According to ωB97M-V//r²SCAN+rVV10, the reaction Ga* + 3 F* + 2 CH3OH(g) → GaF(OCH3)2(g) + 2 HF(g) at the added Ga atom (originally bonded to 6 F) on GaF₃(011̄2) with one added GaF₃ unit (2.01 nm² surface cell) (remark: r2SCAN+rVV10 missed its lab check on which materials etch) has an overall reaction energy per atom removed of 3.27 eV.
According to rev-vdW-DF2//r²SCAN+rVV10, the reaction Al* + 3 F* + HCl(g) → Al vacancy + AlF2Cl(g) + HF(g) at a top Al atom (originally bonded to 6 F) on (011̄2) surface of α-AlF₃ at its hexacoordinate site (1.92 nm² surface cell) (remark: r2SCAN+rVV10 missed its lab check on which materials etch) has an overall reaction energy per atom removed of 5.05 eV.